Computed values

compound; space group; case; functional; remark; result; expt.
AlGaNP; P3m1, #156; +2% strain applied along the [0001] axis; GGA-PBEsol; -; V/N 15.2 Å³ per atom; -
Ga₃N₄Sc; P6̄m2, #187; -; MACE-MPA-0 (machine-learned potential); -; ΔH_f -0.64 eV/atom; -
B4 MgO; -; keeping the ZnO lattice; CHGNet 0.3.0 (machine-learned potential); -; B_0 89 GPa; unstrained MgO (Fm-3m): bulk modulus = 162.8 GPa (single crystal, adiabatic, ultrasonic)
Mg₄S₅Se₃Zn₄; R3m, #160; biaxially strained by -2% in the (0001) plane; GGA-PBEsol; -; (0001) out-of-plane strain 1.451 %; -
HfZrSiGe; Pm; -2% biaxial strain in the (001) plane; r²SCAN; -; "density of states within about 0.2 eV of the Fermi energy 0.285 states/eV per atom; energy relative to the unstrained structure 11.66 meV/atom; mean in-plane stress (negative in compression) -5.391 GPa"; -
Cu3CTe; Pmmm; -; PET-OMAD-S (machine-learned potential); -; lowest zone-center optical phonon frequency (negative if imaginary) 56.99 cm^-1; -
Cl₂KNa; P3̄m1, #164; -; PBE0; -; calculated direct band gap 6.997 eV; -
Hg₂MgSTe₂; P3m1, #156; -; MACE-MPA-0 (machine-learned potential); -; "G_VRH 14.57 GPa; Hill-averaged Young's modulus 38.76 GPa; elastic stiffness c11 61.65 GPa; elastic stiffness c12 30.21 GPa; elastic stiffness c13 22.91 GPa; elastic stiffness c33 67.55 GPa"; -
Nb3MoO8; C222; -; GGA-PBEsol; -; "crystallographic density D_x 6.086 g cm⁻³; ⟨d_NN⟩ 1.984 Å; a 5.649 Å; b-axis length 8.574 Å; c-axis lattice parameter 5.663 Å; average Mo-site bond length (6 nearest neighbors) 2.067 Å"; -
CaF2; Pnma; -3% uniaxial strain along [010]; GGA-PBEsol; -; CBM effective mass 0.58 m₀; -
HfO₃TeZr; -; freestanding sheet, uniaxial strain of +1% parallel to the shortest primitive vector; HSE06@PBE; doubtful; electron affinity (EA) 3.79 eV; -
Sn2CGe; Cm; -; PET-MAD-S 1.6 (machine-learned potential); -; lowest zone-center optical phonon frequency (negative if imaginary) 51.65 cm^-1; -